Calculated properties

One triplet O2 molecule in low-density a-SiO$_2$ was studied in r²SCAN on r²SCAN+rVV10 geometries (remark: not checked against measurements; the glass is a bond-switching model; the search can miss sites where the gas takes an electron or reacts; in some cells the top is approximate, as no saddle converged, or what the saddle joins is unconfirmed), where its barrier to permeation (highest point of the easiest path through the glass, relative to the free gas, median over 5 cells) equals -0.05 eV and its barrier to diffusion (highest point of the easiest path through the glass, relative to the lowest site, median over 5 cells) equals 0.06 eV.